{"formula": "BaMn₃O₃₈Ti₁₈", "sg": "P1̄", "xc": "r²SCAN+U", "hole mass along an axis tilted 2° from [011̄] [m₀]": 3.9}
{"formula": "AuCuV₂", "sg": "P4mm", "xc": "r²SCAN", "magnetic moment [Bohr magnetons per atom]": 0.00}
{"formula": "Na3Li3MgBr8", "sg": "R-3m", "xc": "r²SCAN+rVV10 shifted to the HSE06 gap", "long-wavelength refractive index": 1.76, "high-frequency dielectric constant ε∞": 3.10, "real part of the complex refractive index at 589 nm": 1.79, "optical anisotropy Δn in the long-wavelength limit": 0.002, "Δn(589 nm)": 0.002, "Abbe number (νd)": 38}
{"formula": "Al₁₀PrRu₂", "sg": "Cmcm", "xc": "r²SCAN", "ε′(633 nm)": 12, "imaginary part of the relative permittivity at 633 nm": 34}
{"formula": "GeIn₇O₈Rh", "sg": "F4̄3m", "xc": "HSE06", "calculated lowest direct bandgap [eV]": 1.74, "calculated band gap with SOC [eV]": 1.66}
{"formula": "CaGeNNi", "sg": "P4/nmm", "xc": "r²SCAN", "wavelength at the reflectance minimum [nm]": 640, "R_min at the reflectivity dip [%]": 32}
{"formula": "Cs3MoS4", "sg": "Pnma", "xc": "r²SCAN+rVV10", "shortest Mo–S distance [Å]": 2.23, "shortest Cs–S distance [Å]": 3.42}
{"formula": "La₃Se₆Y₂", "sg": "R3̄m", "xc": "r²SCAN+rVV10", "density of states at the Fermi level [per eV per atom]": 0.39}
{"formula": "F₆RuTlZn", "sg": "Imma", "xc": "r²SCAN", "absolute value of the spin moment μS at the Ru site (SOC included) [Bohr magnetons]": 0.64}
{"formula": "La₂Pt₃RhSi₄", "sg": "P4̄m2", "xc": "r²SCAN", "magnetic moment [Bohr magnetons per atom]": 0.04}
{"formula": "C₁₀H₁₂ClNO", "sg": "P1̄", "xc": "r²SCAN+rVV10", "abs(CQ) for N [MHz]": 3.53, "max. NQR freq. (N) [MHz]": 2.98, "Vzz(Cl) [×10²¹ V/m²]": 36.7, "quadrupole asymmetry parameter for chlorine": 0.01, "abs(CQ) for Cl [MHz]": 72.6, "max. NQR freq. (Cl) [MHz]": 36.3}
{"formula": "Pt3ZnSi5", "sg": "C2/c", "xc": "r²SCAN", "⟨q_Bader⟩(Pt) [e]": -1.83, "⟨q_Bader⟩(Zn) [e]": 0.64, "⟨q_Bader⟩(Si) [e]": 0.97}